{"formula": "amorphous SiO2 film surface with an areal OH density of 4.1/nm²", "case": "reaction O-[C6H15Si]* + HfCl4 → O-HfCl3* + [C6H15Si]Cl at a full inhibitor layer of butyl(dimethylamino)dimethylsilane (bound by SiMe2(nBu)(NMe2) + H* → SiC6H15* + C2H7N; 2.1 per nm²), less one molecule per cell,, 1.45 nm² of surface per supercell", "xc": "r2SCAN+rVV10", "remark": "one patch of a glass that a learned potential made; the slab has a lower form", "d(Si–Cl) of the reacting pair at the TS [Å]": 2.53, "d(Hf–O) of the reacting pair at the TS [Å]": 2.24, "d(Si–O) of the reacting pair at the TS [Å]": 2.13, "d(Hf–Cl) of the reacting pair at the TS [Å]": 2.44}